First-principles data

r2SCAN gives NbZn2Al in No. 123 (remark: metallic, and in good metals electrons carry most of the heat) an electronic thermal conductivity by Wiedemann Franz at 300 K of 99 W/(m K), a bulk over shear modulus of 1.48, a longitudinal sound speed of 6.14 km/s, a transverse sound speed of 3.66 km/s, a mean sound speed of 4.05 km/s, a Debye temperature of 489 K and a minimum lattice thermal conductivity of 1.2 W/(m K).
r2SCAN gives LiLuNiSn in No. 216 an electron density of states mass of 4.2 m_e, an effective density of conduction states at 300 K of 2.1e+20 per cm³, a distance to the next conduction band of 1.18 eV, a hole mass of 0.30 m_e, a hole density of states mass of 1.7 m_e and an effective density of valence states at 300 K of 5.4e+19 per cm³.
r²SCAN+rVV10 gives CsRbAsP2 in No. 69 an energy above hull of 8 meV/atom, a cohesive energy of 2.93 eV/atom and a density of 3.51 g/cm³.
r2SCAN predicts that TbVB4 in No. 55 has an interband ε2 (3 eV) of 12 and an interband ε2 (5 eV) of 9.7.
r2SCAN predicts that Y2Ir3Al9 in No. 63 has a states at the Fermi level per eV per atom of its element (Y 4d) of 0.60, a states at the Fermi level per eV per atom of its element (Ir 5d) of 0.28 and a states at the Fermi level per eV per atom of its element (Al 3p) of 0.20.
r2SCAN gives SrCa2YAu4 in No. 166 an interband ε2 (3 eV) of 8.7 and an interband ε2 (5 eV) of 5.3.
r²SCAN+SOC gives AgGeBO4 in No. 82 a valence spin splitting of 69 meV and a conduction spin splitting of 0.00 meV.
r2SCAN gives PdAg2Al6 in Immm a states at the Fermi level per eV per atom of its element (Pd 4d) of 0.12, a states at the Fermi level per eV per atom of its element (Ag 4d) of 0.044 and a states at the Fermi level per eV per atom of its element (Al 3p) of 0.36.